Calculated properties

compound & space group & system & method & remark & result \\
\hline
Ga6PAs5 & P3m1 & - & PBEsol+D3(BJ) & doubtful: it includes the strain energy of another functional's geometry & formation energy -0.3 eV/atom \\
Nb4AsP3 & P1 & - & PBE & - & volume 16 Å³/atom \\
InGaPAs & R3m & (0001) biaxial strain, ε = -1% & HSE06@PBE & - & calculated smallest direct gap 0.839 eV \\
NaYGe2O6 & P4/mmm & - & PBEsol & - & formation energy -2.2 eV/atom \\
ZrCr2N3 & P-3m1 & - & PET-OMat-S (machine-learned potential) & - & shear modulus (Hill average) 128.6 GPa; Young's modulus (Hill average) 312.4 GPa; elastic constant C11 391.6 GPa; elastic constant C12 95.92 GPa; elastic constant C13 100.5 GPa; elastic constant C33 279.5 GPa \\
2H-AgCoO2 & P63/mmc & +2.25% biaxial strain in the (0001) plane, other dimensions held & r2SCAN & - & lowest optical phonon at the zone centre (negative if imaginary) 43.03 cm⁻¹ \\
NbSi4C3Ge2 & P3m1 & at 3 GPa & PBE & - & density of states within about 0.2 eV of the Fermi level 0.373 states/eV per atom \\
ZrGe3O8 & C222 & (100) biaxial strain, ε = -2% & PBEsol & - & longest distance from Zr to its first shell of neighbours 2.070 Å; strain normal to the (100) plane 2.089 % \\